First-principles data

We ran strained cells' levels (r2SCAN, without spin-orbit coupling) on zirconium(II) iodide in R-3m, no. 166 (temperature: 600, bands: hse06, carriers: electrons, doping: 19) and found that its deformation potential Ξ of the conduction band is 1.9 eV.
We ran strained cells' levels (r2SCAN, without spin-orbit coupling) on GaZn2AgTe4 in I-42m, no. 121 (temperature: 900, bands: hse06, carriers: electrons, doping: 19) and found that its deformation potential Ξ of the conduction band is 6.9 eV.
We ran strained cells' levels (r2SCAN, without spin-orbit coupling) on MgPo in F-43m and found that its deformation potential Ξ of the conduction band is 2.9 eV.
When CuGaCl4 in P-42c (temperature: 300, bands: hse06, carriers: electrons, doping: 19) is calculated with strained cells' levels (r2SCAN, without spin-orbit coupling), the deformation potential Ξ of the conduction band is 1.4 eV.
When AuBa2P in Fm-3m, no. 225 (temperature: 600, bands: hse06, carriers: electrons, doping: 19) is calculated with strained cells' levels (r2SCAN, without spin-orbit coupling), the deformation potential Ξ of the conduction band is 3.2 eV.
When GdFeO3-type barium zirconium trisulfide is calculated with strained cells' levels (r2SCAN, without spin-orbit coupling), the deformation potential Ξ of the conduction band is 2.1 eV.
When Sr4PtAs2 in I-42d (temperature: 600, bands: hse06, carriers: electrons, doping: 19) is calculated with strained cells' levels (r2SCAN, without spin-orbit coupling), the deformation potential Ξ of the conduction band is 2.0 eV.
We ran strained cells' levels (r2SCAN, without spin-orbit coupling) on SnCdK2 in Cmcm, no. 63 (temperature: 600, bands: hse06, carriers: electrons, doping: 19) and found that its deformation potential Ξ of the conduction band is 1.8 eV.